Task: estimate the DFT (r2SCAN) result for Mg2S6ScW (R3, rhombohedral).
Answer: density 3.948 g cm⁻³, mean distance to the closest neighbouring atom 2.440 angstrom, unit cell dimension a 6.331 angstrom, unit-cell parameter c 17.08 angstrom and average distance between S and its 4 nearest neighbours 2.537 angstrom

Q: What does DFT (r2SCAN) give for C4MoSi2W (P3m1, trigonal) (uniaxial strain ∥ [0001]: +2%)?
A: The DOS near EF (about ±0.2 eV) is 0.397 states/eV per atom, the ΔE vs. the undeformed cell is 6.020 meV atom⁻¹ and the σ (uniaxial, tension positive) is 8.392 GPa.